First-principles data

Within HSE06, the (010) facet of TlHfS2F (space group P21/m) (3.6 Å thin film) is found to have an electron affinity of 3.65 eV.

A sheet of PdSeICl (space group P-1) (1 layer) was studied in rev-vdW-DF2, where its electron affinity equals 5.19 eV.

Within EV93, the (11-20) facet of Mg2Zn3SSe4 (space group R3m) (8.0 Å thin film) is found to have an electron affinity of 2.93 eV.

Within HSE06, the (110) facet of K2IrCl2Br4 (space group C2/m) (11.5 Å thin film) (remark: doubtful) is found to have an electron affinity of 5.75 eV.

The (11-20) facet of KAsF6 (space group R-3m) (3.7 Å thin film) was studied in HSE06, where its electron affinity equals 2.45 eV.

Within HISS, a two-dimensional (2D) nanosheet of PdSeO3 (space group C2/m) (2-layer-thick film) is found to have an electron affinity of 3.68 eV.

The (100) facet of Cs2PdHgCl6 (space group I4/mmm) (3.7 Å thin film) was studied in r2SCAN, where its electron affinity equals 4.13 eV.

Within HSE06, the (11-20) facet of B5SbAs4 (space group R3m) (3.4 Å thin film) is found to have an electron affinity of 3.87 eV.

Within r2SCAN, the (010) facet of Ge2Bi2Se5 (space group Cm) (5.7 Å thin film) is found to have an electron affinity of 3.44 eV.

The (010) facet of SnGe5 (space group P21/m) (6.2 Å thick hydrogen-passivated film) was studied in vdW-DF-cx, where its electron affinity equals 3.32 eV.

The (010) facet of In3Ga2P4Sb (space group Cm) (6.2 Å thin film) was studied in PBEsol, where its electron affinity equals 4.74 eV.

Within mBEEF, a two-dimensional (2D) nanosheet of AlCl3 is found to have an electron affinity of 2.13 eV.

Within MS-PBEl, the (101) surface of Ca4InSb (space group P4/mmm) (8.6 Å film) is found to have an electron affinity of 2.11 eV.

A sheet of TiMnS4 (space group P2/m) (2 layers) was studied in r²SCAN+rVV10, where its electron affinity equals 5.89 eV.

Within BEEF-vdW, the (001) facet of NaScGe2O6 pyroxene (10.7 Å thin film) is found to have an electron affinity of 4.25 eV.

The (100) facet of In2Al3P2As3 (space group C2) (18.2 Å thin film) was studied in r²SCAN+SOC, where its electron affinity equals 3.40 eV.

Within optB88-vdW, the (11-20) surface of BaRuPtO6 (space group P312) (5.3 Å film) is found to have an electron affinity of 5.58 eV.

Within PBEsol, the (010) facet of Ba2HgO2Br2 (space group C2/m) (6.4 Å thin film) is found to have an electron affinity of 1.94 eV.

The (100) facet of Ba2HgAsBi (space group Cmc21) (9.5 Å thin film) was studied in HSE12, where its electron affinity equals 2.80 eV.

Within LDA, a two-dimensional (2D) nanosheet of In5Ga3Te2Se6 (space group Cm) (layer count 1) is found to have an electron affinity of 4.41 eV.

The (010) facet of Ta2NiGe (space group P21/m) (5.4 Å thin film) was studied in r²SCAN+rVV10, where its electron affinity equals 4.31 eV.

Within HSE06, the (010) facet of CdHgSe2 (space group Cm) (6.5 Å thin film) is found to have an electron affinity of 4.14 eV.

A sheet of HfZrS2Se2 (space group C2/m) (5 layers) was studied in r²SCAN+rVV10, where its electron affinity equals 5.24 eV.

The (100) facet of AgCu2PSe4 (space group I-42m) (8.6 Å thin film) was studied in PBEsol, where its electron affinity equals 4.35 eV.